PBEsol gives Na5CuN2 (space group I4/mmm) a density of states within about 0.2 eV of the Fermi level of 0.427 states/eV per atom.
WC gives CMoNTi (space group R3m, No. 160) a density of states within about 0.2 eV of the Fermi level of 0.391 states/eV per atom and a mean Fermi velocity of 5.243 10⁵ m/s.
PBEsol predicts that Al₂BGaP₄ (space group Imm2, No. 44) has a density of states within about 0.2 eV of the Fermi level of 0.309 states/eV per atom.
HSE06 gives AuPbZn₂ (space group P4/mmm, No. 123) (fixed AuZn₂Ga cell) a density of states within about 0.2 eV of the Fermi level of 0.234 states/eV per atom and a mean Fermi velocity of 13.35 10⁵ m/s.
r²SCAN+D3(BJ) predicts that W2NbS5Te (space group P3m1) has a density of states within about 0.2 eV of the Fermi level of 0.309 states/eV per atom, a shear modulus (Hill average) of 37.05 GPa, a Young's modulus (Hill average) of 91.42 GPa, an elastic constant C11 of 213.2 GPa, an elastic constant C12 of 54.03 GPa and an elastic constant C13 of 12.14 GPa.
vdW-DF-cx predicts that CuNi₃Pd₂Sn₂ (space group Pm, No. 6) has a density of states within about 0.2 eV of the Fermi level of 0.528 states/eV per atom.
PBEsol gives ReS₃Se₃W₂ (space group Cm, No. 8) a density of states within about 0.2 eV of the Fermi level of 0.491 states/eV per atom.
MS0 gives Ag₅Pd₄ (space group C2/m, No. 12) (under biaxial strain of -1.5% in the (001) plane) a density of states within about 0.2 eV of the Fermi level of 0.366 states/eV per atom.
PBEsol predicts that PdTa₅ (space group P4/mmm, No. 123) has a density of states within about 0.2 eV of the Fermi level of 0.974 states/eV per atom.
AM05 predicts that B2 rhodium aluminide (space group Pm3̄m, No. 221) (+1.5% (001) biaxial strain, out-of-plane dimension fixed) has a density of states within about 0.2 eV of the Fermi level of 0.335 states/eV per atom, a mean Fermi velocity of 4.991 10⁵ m/s, an energy relative to the unstrained cell of 8.586 meV/atom and a mean in-plane stress, positive in tension of 6.890 GPa.
rev-vdW-DF2 predicts that C₃GeSi₆ (space group R3m, No. 160) (pressurized to 4.5 GPa) has a density of states within about 0.2 eV of the Fermi level of 0.292 states/eV per atom.
optB88-vdW predicts that ordered InP₀.₄Sb₀.₆ (space group Immm, No. 71) (under +2.25% shear between [100] and [001]) has a density of states within about 0.2 eV of the Fermi level of 0.559 states/eV per atom.
r2SCAN gives AlAu (space group P2₁/m, No. 11) (+0.5% uniaxial deformation along [001]) a density of states within about 0.2 eV of the Fermi level of 0.218 states/eV per atom.
HSE03 predicts that AgMg₄Pd₂Rh (space group R3̄m, No. 166) has a density of states within about 0.2 eV of the Fermi level of 0.389 states/eV per atom.
MS-PBEl predicts that Al₅FeV₂ (space group Cmmm, No. 65) has a density of states within about 0.2 eV of the Fermi level of 0.318 states/eV per atom, a spin polarisation near the Fermi level of -74.77 % and a largest spin moment on one atom of 2.708 μB.
PBEsol gives AsC₂Nb₄Zn (space group P6̄m2, No. 187) a density of states within about 0.2 eV of the Fermi level of 0.354 states/eV per atom.
PBEsol gives Ta3VNi2 (space group Fmm2) a density of states within about 0.2 eV of the Fermi level of 1.056 states/eV per atom.
LDA predicts that PdNi2 (space group P-3m1) has a density of states within about 0.2 eV of the Fermi level of 1.737 states/eV per atom, a mean Fermi velocity of 2.504 10⁵ m/s, a spin polarisation near the Fermi level of -75.50 %, a largest spin moment on one atom of 0.724 μB and an orbital moment of the most magnetic element of 0.068 μB.
r2SCAN predicts that Ba2PtO2F2 (space group I4/mmm) (-2.4% biaxial strain in the (110) plane) has a density of states within about 0.2 eV of the Fermi level of 0.346 states/eV per atom and a mean in-plane stress, positive in tension of -3.740 GPa.
r2SCAN predicts that Fe2CoPd3Ni2 (space group R3m) (at 6 GPa) has a density of states within about 0.2 eV of the Fermi level of 0.896 states/eV per atom, a spin polarisation near the Fermi level of -66.33 % and a largest spin moment on one atom of 3.102 μB.
r2SCAN predicts that NbPt₃ (space group I4/mmm, No. 139) has a density of states within about 0.2 eV of the Fermi level of 0.484 states/eV per atom and a mean Fermi velocity of 4.881 10⁵ m/s.
PBEsol predicts that CoPu₂ (space group P6̄2m, No. 189) (under biaxial strain of +1.2% in the (0001) plane) has a density of states within about 0.2 eV of the Fermi level of 3.477 states/eV per atom, a spin polarisation near the Fermi level of 70.50 %, a largest spin moment on one atom of 4.784 μB, an energy relative to the unstrained cell of 0.993 meV/atom and a mean in-plane stress, positive in tension of 0.469 GPa.
HSE06 predicts that Y4SnPTe2 (space group P2/m) has a density of states within about 0.2 eV of the Fermi level of 0.272 states/eV per atom.
r²SCAN+SOC gives In7Te (space group Fm-3m) (-0.75% uniaxial strain along [110]) (remark: doubtful: the k-mesh, or the interpolation on it, may be too coarse) a density of states within about 0.2 eV of the Fermi level of 0.356 states/eV per atom.
rev-vdW-DF2 gives MoS₂Te₂Ti (space group P3m1, No. 156) a density of states within about 0.2 eV of the Fermi level of 0.423 states/eV per atom.
optB88-vdW predicts that AlRh₂Ti (space group P4/mmm, No. 123) has a density of states within about 0.2 eV of the Fermi level of 0.763 states/eV per atom and a mean Fermi velocity of 2.993 10⁵ m/s.
r²SCAN+D4 gives Au₅Cd (space group P6̄2m, No. 189) (fixed Au₅Zn cell) a density of states within about 0.2 eV of the Fermi level of 0.258 states/eV per atom.
r2SCAN predicts that Ge₃Mo₂Si₃Ti (space group C2, No. 5) (+1.2% uniaxial deformation along [010]) has a density of states within about 0.2 eV of the Fermi level of 0.341 states/eV per atom, an energy relative to the unstrained cell of 1.892 meV/atom and a uniaxial stress, positive in tension of 3.482 GPa.
WC predicts that LuPt₅ (space group P6/mmm, No. 191) has a density of states within about 0.2 eV of the Fermi level of 0.727 states/eV per atom.
r2SCAN predicts that CoCrPt₂ (space group P4/mmm, No. 123) (+4.5% (001) biaxial strain, out-of-plane dimension fixed) has a density of states within about 0.2 eV of the Fermi level of 1.183 states/eV per atom, a spin polarisation near the Fermi level of -27.27 % and a largest spin moment on one atom of 3.275 μB.
SCAN gives Ir₂RuZr (space group P4/mmm, No. 123) a density of states within about 0.2 eV of the Fermi level of 0.947 states/eV per atom and a mean Fermi velocity of 4.608 10⁵ m/s.
PBEsol predicts that Fe₄Ga₂Ni (space group R3̄m, No. 166) (under biaxial strain of -0.75% in the (0001) plane) has a density of states within about 0.2 eV of the Fermi level of 0.438 states/eV per atom, a spin polarisation near the Fermi level of 15.82 %, a largest spin moment on one atom of 2.176 μB and a mean in-plane stress, positive in tension of -3.419 GPa.